Simulation summary

Crystal  Symmetry  Case  Theory  Remark  Result
3C-SiC  F-43m  erbium incorporated on the carbon sublattice, charge state +3, off-site Er (interstitial–vacancy-like), free-carrier scattering neglected, defect concentration 1×10²⁰ cm⁻³  PBEsol (partly with r2SCAN force constants) + T-matrix and Boltzmann transport  the same calculation in r2SCAN missed its lab check on dopants that give free carriers; the defect's scattering is probably a little low; may not be converged in the phonon mesh; from a small supercell, whose images affect the defect strongly  lattice contribution to the thermal conductivity at 200 K 128 W/m·K; lattice contribution to the thermal conductivity at 400 K 94.2 W/m·K; lattice contribution to the thermal conductivity at 600 K 75.9 W/m·K
the gas-phase dissociation IrMe2 → IrMe + CH3  -  -  r2SCAN-D4//ωB97X-D3(BJ)  not checked against measurements  ΔE_diss(0 K) 2.60 eV
amorphous InGaZnO4  -  O atom (bonded to 2 In and 1 Zn; to 3 In and 1 Zn without the defect; 2.78 Å from the defect) at interstitial H (charge -1; as H on metal; nearest metals In at 1.8 Å, In at 1.9 Å, Ga at 3.1 Å, Ga at 3.2 Å and Zn at 3.4 Å)  DFT-r2SCAN  such values missed their lab check; a learned potential made the glass; usually not the lowest form at this charge; includes a lasting rearrangement of the glass  oxygen-17 quadrupolar coupling C_Q 5.35 MHz; EFG asymmetry parameter η 0.21
tetragonal (P42/nmc) ZrO2 with B on 6.25% of the cation sites and compensating vacancies on 1.56% of the O sites  -  stress-free, one quasi-random Zr30B2O63 cell  DFT (LDA)  not checked against measurements; the tetragonal cell is distorted, and is tetragonal only on average  short lattice constant of the pseudocubic cell 5.035 Å; length of the middle pseudocubic axis 5.041 Å; long-axis lattice parameter of the pseudocubic cell 5.110 Å
zirconium vacancy on the Al/Zr-terminated (111) face of ZrAl in the CrB structure  -  lowest-energy termination, no surface reconstruction  RPBE  the same calculation in r2SCAN missed its lab check on pure metals' adatoms; its lowest form is Al vacancy plus Al on Zr's site; uses lower magnetic states in which it wasn't relaxed  migration energy along [10-1] 1.59 eV; activation energy for diffusion along [10-1] (formation + migration), stoichiometric crystal at 300 °C 2.37 eV; hopping barrier along [10-1] measured from the deepest metastable state on the hop path 1.34 eV
amorphous Si3N4 with 4.3×10¹⁴ cm⁻² NH2 and 4.3×10¹⁴ cm⁻² NH  -  reaction Ta(NtBu)(NMe2)3 → TaC10H27N4* (in which the surface's N-Si bond parts; Ta(NtBu)(NMe2)3 = (tert-butylimido)tris(dimethylamido)tantalum), 1.16 nm² surface unit cell  ωB97M-V//r2SCAN+rVV10  r2SCAN+rVV10 missed its lab check on barriers; crowded by its periodic images; its edge-sharing tetrahedra may be unusually reactive; one patch of a glass that a learned potential made; the slab has a lower form  ETS − EIS, with the adsorbed state as initial state (IS) 1.22 eV
interstitial H2 in a-InGaZnO with In:Ga:Zn = 2:3:1  -  mean across sites adjacent to voids  DFT-r2SCAN  a learned potential made the glass; not checked against measurements  lowest single-hop Ea (H2 → metal–H + OH, q = 0) 0.60 eV; lowest Em (single H2 hop, q = 0) 1.01 eV
gaseous SnF3Cl⁻  -  doublet, anion of: chlorotrifluorotin  ωB97X-D3(BJ)  -  Hirshfeld atomic charge of Sn 0.46 e; minimum Hirshfeld atomic charge q(F) -0.38 e; max. Hirshfeld charge on one F atom -0.35 e; Hirshfeld atomic charge of Cl -0.38 e; Hirshfeld spin population on the Sn atom 0.53; minimum Hirshfeld spin population on any F atom 0.04